Calculated properties

BaCu4P2 (space group R-3m, no. 166)
functional: LDA
average DOS within approximately ±0.2 eV of the Fermi level: 0.281 states/eV per atom

Ca3Pt4Ga2 (space group C2/m, no. 12), (010) surface plane, d_slab = 8.5 Å
functional: HSE06
average DOS within approximately ±0.2 eV of the Fermi level: 0.406 states/eV per atom

Y4RhNi (space group C2/c), (001) surface, 10.1 Å film
functional: HSE06
average DOS within approximately ±0.2 eV of the Fermi level: 0.664 states/eV per atom

Ta2NbIn2Se6 (space group R32), (10-11) surface, 10.1 Å film
functional: PBEsol
average DOS within approximately ±0.2 eV of the Fermi level: 0.400 states/eV per atom

SrPtZn (space group Pnma, no. 62), (010) surface plane, d_slab = 8.9 Å
functional: LDA
remark: doubtful
average DOS within approximately ±0.2 eV of the Fermi level: 0.396 states/eV per atom

La2PdGa10 (space group I4/mmm), (101) surface, 8.6 Å film
functional: PBEsol
average DOS within approximately ±0.2 eV of the Fermi level: 0.404 states/eV per atom

Rh2CuAl3 (space group P4/mmm, no. 123), (110) surface plane, d_slab = 8.3 Å
functional: r2SCAN
average DOS within approximately ±0.2 eV of the Fermi level: 0.477 states/eV per atom

SrLa4Se5 (space group I4/mmm, no. 139), (110) surface plane, d_slab = 12.1 Å
functional: HSE06
average DOS within approximately ±0.2 eV of the Fermi level: 0.426 states/eV per atom

SnBiSe3 (space group P21/m)
functional: r2SCAN
average DOS within approximately ±0.2 eV of the Fermi level: 0.371 states/eV per atom

HfCuSi2, (100) film, t ≈ 7 Å, outermost Cu atoms replaced with Ag
functional: PBEsol
average DOS within approximately ±0.2 eV of the Fermi level: 0.547 states/eV per atom

Pd3InSn (space group C2/m, no. 12), (100) surface plane, d_slab = 19.4 Å
functional: HSE06
average DOS within approximately ±0.2 eV of the Fermi level: 0.266 states/eV per atom

SrCa2Au3 (space group P4/mmm, no. 123), (101) surface plane, d_slab = 13.8 Å
functional: WC
average DOS within approximately ±0.2 eV of the Fermi level: 0.639 states/eV per atom

D1a MoNi4, (101) surface plane, d_slab = 6.0 Å
functional: PBEsol
average DOS within approximately ±0.2 eV of the Fermi level: 1.312 states/eV per atom

YbZnPb, (10-10) film, t ≈ 8 Å, outermost Zn atoms replaced with Hg
functional: TM
remark: doubtful
average DOS within approximately ±0.2 eV of the Fermi level: 0.528 states/eV per atom

La4In3 (space group R-3, no. 148), (11-20) surface plane, d_slab = 14.6 Å
functional: HSE06
average DOS within approximately ±0.2 eV of the Fermi level: 0.639 states/eV per atom

ScV2Ga4 (space group I4/mmm, no. 139), (101) surface plane, d_slab = 4.0 Å
functional: PBEsol
average DOS within approximately ±0.2 eV of the Fermi level: 0.968 states/eV per atom